Calculated properties

- Mg3V2O6 (space group C2/m): r2SCAN+rVV10 density 4.15 g/cm³, cohesive energy 5.76 eV/atom
- SnTa2MoS6 (space group P6_322): r2SCAN+rVV10 density 6.26 g/cm³, energy above competing phases -8 meV/atom, cohesive energy 5.53 eV/atom
- Mo5Si2N8 (space group R3m): PBE density 6.60 g/cm³, energy above competing phases 21 meV/atom, cohesive energy 6.10 eV/atom, states at Fermi level 0.35 per eV per atom
- K2CrRhF6 (space group Fm-3m): r2SCAN+U density 3.88 g/cm³, energy above competing phases 170 meV/atom
- tetragonal Sr2NiMoO6: r2SCAN+rVV10 density 5.90 g/cm³, energy above competing phases -45 meV/atom, cohesive energy 5.78 eV/atom
- rock-salt BaSe (space group Fm-3m): PBE density 4.87 g/cm³, energy above competing phases -1020 meV/atom, cohesive energy 4.34 eV/atom; vs measured: density = 5.02 g/cm³ (B1), cohesive energy = 800 kJ/mol, or 4.15 eV per atom (heats of formation)
- CaMgPb (space group Pnma): PBE density 5.29 g/cm³, energy above competing phases -94 meV/atom, cohesive energy 2.56 eV/atom, states at Fermi level 0.14 per eV per atom
- LiMo2S4F (space group R-3m): r2SCAN+rVV10 density 4.44 g/cm³, energy above competing phases 34 meV/atom, cohesive energy 4.86 eV/atom
- Cs2Rb2Sn9 (space group Imm2): PBE density 4.23 g/cm³, energy above competing phases -7 meV/atom, cohesive energy 2.67 eV/atom
- Na3Mn2O5 (space group P-1): r2SCAN+U density 4.02 g/cm³, energy above competing phases 31 meV/atom
- Cu2SiSe3 (space group Cc): r2SCAN density 5.25 g/cm³, energy above competing phases 17 meV/atom, cohesive energy 3.69 eV/atom; vs measured: density = 5.15 g/cm³ (β, monoclinic)
- Fe9Si5O20 (space group C2): r2SCAN+U density 4.67 g/cm³, energy above competing phases 41 meV/atom